Within DFT (r2SCAN), the lanthanum gallium germanide La3Ga4Ge4 (space group P2/m, no. 10) is found to have a formation energy of -0.70 eV/atom. Within DFT (r2SCAN), intermetallic Pu2ZnGa3 (space group P6/mmm, no. 191) is found to have a formation energy of -0.50 eV/atom. B1 dysprosium arsenide was studied in DFT (r2SCAN), where its formation energy equals -1.82 eV/atom. In experiments on it, the formation enthalpy is -78.1 kcal/mol (NaCl structure). B2 osmium monosilicide was studied in DFT (r2SCAN), where its formation energy equals -0.35 eV/atom. Experiment gives OsSi (P213) a formation enthalpy of -65.2 kJ/mol (298 K). Within r2SCANh, CdAlSbTe (space group Pca21, no. 29) is found to have a formation energy of -0.45 eV/atom. Within r2SCAN+U, the scandium tungsten oxide ScWO4 (space group P2/c, no. 13) is found to have a formation energy of -2.88 eV/atom. Within DFT (r2SCAN), TiCo7 (space group Fm-3m) is found to have a formation energy of -0.05 eV/atom. the silver copper tantalum telluride AgCu2TaTe4 (space group I-42m, no. 121) (spin polarisation off) was studied in r2SCAN+rVV10, where its formation energy equals -0.08 eV/atom. the sodium mercury fluoride Na2HgF6 (space group Pnnm, no. 58) was studied in DFT (r2SCAN), where its formation energy equals -1.91 eV/atom. Sr2MnO4 (space group I4/mmm) was studied in DFT (r2SCAN), where its formation energy equals -2.77 eV/atom. the yttrium cobalt silicide Y2CoSi2 (space group C2/m, no. 12) was studied in DFT (r2SCAN), where its formation energy equals -0.77 eV/atom. Within DFT (r2SCAN), monoclinic Cu2SiS3 (space group Cc, no. 9) is found to have a formation energy of -0.55 eV/atom. SrSn3Te4 (space group Pm-3m) was studied in r2SCAN+rVV10, where its formation energy equals -0.70 eV/atom. the zirconium niobium antimonide ZrNbSb (space group I4/mmm, no. 139) was studied in DFT (r2SCAN), where its formation energy equals -0.63 eV/atom. the calcium copper scandium oxide CaCu2Sc2O6 (space group I4/mmm, no. 139) was studied in r2SCAN+U, where its formation energy equals -2.39 eV/atom. NaDyO2 (space group C2/c) was studied in DFT (r2SCAN), where its formation energy equals -3.08 eV/atom.